formula & case & method & remark & result \\
\hline
CoSi$_2$(111) without adsorbates, its outer trilayer consisting of one Co plane between two Si planes & Ga atom (bonded to 3 Cl, and to Co of the surface) of intact adsorbed GaCl3, surface concentration Γ = 0.91 nm⁻² & PBEsol ΔSCF on r²SCAN+rVV10 geometries & its lab check passed, but had no case like this; partly dissociated, with a bond stretched by over 18%; its calibration, in a metal, may not carry over; at best metastable, as a reacted form is lower & binding energy of the Ga 2p3/2 photoemission line (zero at the Fermi level, calibrated using one measured line) 1117.32 eV \\
hydroxylated α-Al2O3(0001), with 15.3 bridging OH per nm² & Ga atom (in Cl5Ga2; bonded to 3 Cl, and to 3 O of the surface) of the adsorbed product of the step O-H* + Ga2Cl6 → O-Ga2Cl5* + HCl, coverage 0.73 per nm² & r²SCAN ΔSCF on r²SCAN+rVV10 geometries & its lab check passed, but had no case like this; its calibration, in a metal, may not carry over; the product may have lower forms & Ga 2p3/2 core-level binding energy (CLBE, from the surface's pre-adsorption vacuum level, aligned to one measured peak) 1122.34 eV \\
bare GaN (10-10) substrate & Ga atom (in CH3Ga; bonded to C, and to 2 N and Ga of the surface) of reacted GaMe3 (split into CH3Ga (on Ga and N) and 2 × CH3 (on Ga)), surface concentration Γ = 1.01 nm⁻² & PBEsol ΔSCF on r²SCAN+rVV10 geometries & its lab check passed, but had no case like this; its calibration, in a metal, may not carry over; other products may be lower & Ga 2p3/2 core-level binding energy (CLBE, from the surface's pre-adsorption vacuum level, aligned to one measured peak) 1122.96 eV \\
bare (010) β-Ga$_2$O$_3$ & surface Ga atom (bonded to 3 O, and to Cl of the adsorbate; 0.1 Å above the adsorbate-free surface's top heavy atom; Ga-O 1.77 to 1.91 Å, Ga-adsorbate Cl 2.30 Å; one of 2 alike) beside reacted ZrCl4 (split into Cl3Zr (on Ga and O) and Cl (on Ga)), surface concentration Γ = 0.73 nm⁻² & HSE06 ΔSCF on r²SCAN+rVV10 geometries & its lab check passed, but had no case like this; the surface is metastable, as it has a lower form; its calibration, in a metal, may not carry over; other products may be lower & Ga 2p3/2 core-level binding energy (CLBE, from the surface's pre-adsorption vacuum level, aligned to one measured peak) 1123.32 eV \\
low-cristobalite SiO$_2$ (101) facet terminated by single silanols at 4.9/nm² & Ga atom (in C2H6GaO3; bonded to O and C, and to 2 O of the surface) of the adsorbed product of the step O-GaMe2* + O3 → O-GaMe(OOOMe)* (earlier: GaMe3 binds at O-H and loses Me as CH4), surface concentration Γ = 0.61 nm⁻² & HSE06 ΔSCF on r²SCAN+rVV10 geometries & its lab check passed, but had no case like this; its calibration, in a metal, may not carry over; the product may have lower forms & Ga 2p3/2 core-level binding energy (CLBE, from the surface's pre-adsorption vacuum level, aligned to one measured peak) 1123.60 eV \\
clean W(110) & Ga atom (in C2H6Ga; bonded to 2 C, and to 4 W of the surface) of the adsorbed product of the step GaMe3 → GaMe2* + Me*, surface concentration Γ = 0.88 nm⁻² & r²SCAN ΔSCF on r²SCAN+rVV10 geometries & its lab check passed, but had no case like this; its calibration, in a metal, may not carry over; the product may have lower forms & binding energy of the Ga 2p3/2 photoemission line (zero at the Fermi level, calibrated using one measured line) 1116.10 eV \\